Computed values

Ga3PSb2 (R3), neutral Ga-on-Sb antisite (site 2 of 2), 24-atom cell, from the pure elements by r2SCAN → E_form 1.44 eV
AsCd6K3P5Rb3 (P31m, No. 157) by r2SCAN → conduction-band effective mass 0.07 m_0
Si2Y (P6/mmm, No. 191), Bi_Si, on 1 of 16 sublattice sites by OFR2 (remark: doubtful) → substitutional energy 1.79 eV
rock-salt NpS, (001) slab, 5.4 Å thin film by PBEsol+D4 → D(E) averaged from about 0.2 eV below to about 0.2 eV above E_F 3.898 states/eV per atom, spin polarisation in the vicinity of the Fermi level 85.92 %, largest atomic spin magnetic moment 3.438 Bohr magnetons
Cl6MnSnTl2 (R-3, No. 148), Cr_Mn, on 1 of 4 sublattice sites by DD-r2SCANH (remark: not the ground state) → total spin magnetic moment of the cell 19 Bohr magnetons, largest atomic spin magnetic moment 4.575 Bohr magnetons
C2TaZr (R-3m, No. 166), Ti_Zr, on 1 of 8 sublattice sites by BEEF-vdW → D(E) averaged from about 0.4 eV below to about 0.4 eV above E_F 0.274 states/eV per atom
Mg2N3Ta (C2/m, No. 12) by PBEsol → computed VBM–CBM gap 1.11 eV
Br5Cs2NbS (I4mm, No. 107), neutral Br_S, 36-atom simulation cell by HSE06 → computed gap between the highest occupied and lowest unoccupied levels 1.377 eV, total spin magnetic moment of the cell 1 Bohr magnetons, largest atomic spin magnetic moment 0.796 Bohr magnetons
CaO6TeZr (P312, No. 149) by AM05 → computed largest gap near E_F 2.962 eV, computed gap between the highest occupied and lowest unoccupied levels 2.962 eV
CaGaLaSi (Amm2, No. 38) by r2SCAN+rVV10 → D(E) averaged from about 0.4 eV below to about 0.4 eV above E_F 0.453 states/eV per atom
Ni3Te2Se4 (C2/m), (110) surface, 7.2 Å film by SOGGA → work function 5.14 eV
RbK3Na2Bi2 (P3m1), neutral K vacancy (next to 4 Bi, 3 K, 3 Na and 1 Rb), 32-atom cell by PBEsol → computed gap between the highest occupied and lowest unoccupied levels 0.000 eV